DFT results

Crystal	Symmetry	Functional	ρλ figure of merit along the worst transport axis [×10⁻¹⁶ Ω m²]
AlCa2Pd4Sn3	P-4m2	DFT-r2SCAN	21.1
Hf2Ni2Ir4B	I4/mmm	DFT-r2SCAN	32.4
BaFe2AsP	I4mm	DFT-r2SCAN	158
Ga2Pd2Sr3	Pbcm	DFT-r2SCAN	63.6
Pt2AuBi8	C2/m	r2SCAN+rVV10	21.3
Bi2Sb3Sc6Te	C2/m	r2SCAN+rVV10	36.1
CuGa2MgPd2	P-3m1	DFT-r2SCAN	9.59
Al2In2Sr	I4/mmm	DFT-r2SCAN	58.2